- uncovered (111) face of iridium, band of the skeletal bend at N bonded to two C and two Ir (mixed with the antisymmetric Ir-N stretch of N bonded to two C and two Ir; skeletal bend at Ir bonded to 9 Ir and N; the 2nd highest in wavenumber of 3 such; one mode per cell) at the reacting site before the step SiMe3* → SiMe2* + Me* (earlier: SiMe3(NMe2) dissociates at its bond to NMe2), in-plane cell area of 1.0 nm²: r2SCAN+rVV10 share of the named motion in the band 45 %
- amorphous SiO2 surface with 4.1 OH groups per nm², band of the antisymmetric N-C stretch of CH3 bonded to N (mixed with the rock of CH3 bonded to N; one mode per cell) at the reacting site after the step O-H* + O-Hf(C5H5)(NMe2)2* → (O)2Hf(C5H5)(NMe2)* + HNMe2 (earlier: HfCp(NMe2)3 binds at O-H and loses NMe2 as HNMe2), in-plane cell area of 1.5 nm²: r2SCAN+rVV10 (remark: one small patch, and a learned potential made the glass; the product may have lower forms) share of the named motion in the band 59 %
- β-Si3N4(0001) with surface densities of 6.0 nm⁻² for NH2 and 6.0 nm⁻² for NH, band of the wag of CH2 bonded to C and Si (mixed with the bend of NH bonded to two Si; one mode per cell) at the reacting site after the step N-H* + Si(nPr)(OMe)3 → N-Si(nPr)(OMe)2* + MeOH, in-plane cell area of 1.5 nm²: r2SCAN+rVV10 (remark: the product may have lower forms) share of the named motion in the band 45 %